zircon (ZrSiO4), wavelength: 589 by hybrid DFT (HSE06) => n(589 nm, HSE06) 1.89, double refraction at 589 nm calculated from HSE06 hybrid-functional bands 0.058
O6 Sb2 U1 (C2/m), wavelength: 589 by hybrid DFT (HSE06) => n(589 nm, HSE06) 2.23, double refraction at 589 nm calculated from HSE06 hybrid-functional bands 0.124
Al2 Ge1 Mg1 N4 (Pmn2_1), wavelength: 589 by hybrid DFT (HSE06) => n(589 nm, HSE06) 2.06, double refraction at 589 nm calculated from HSE06 hybrid-functional bands 0.032
Ge1 Mg2 S4 (Pnma), wavelength: 589 by hybrid DFT (HSE06) => n(589 nm, HSE06) 2.30, double refraction at 589 nm calculated from HSE06 hybrid-functional bands 0.115
orthorhombic perovskite BaTiO3, wavelength: 589 by hybrid DFT (HSE06) => n(589 nm, HSE06) 2.20, double refraction at 589 nm calculated from HSE06 hybrid-functional bands 0.076
paratellurite (TeO2), wavelength: 589 by hybrid DFT (HSE06) => n(589 nm, HSE06) 2.22, double refraction at 589 nm calculated from HSE06 hybrid-functional bands 0.105
Bi1 In1 Te1 (Pnma), wavelength: 589 by hybrid DFT (HSE06) => n(589 nm, HSE06) 4.63, double refraction at 589 nm calculated from HSE06 hybrid-functional bands 0.893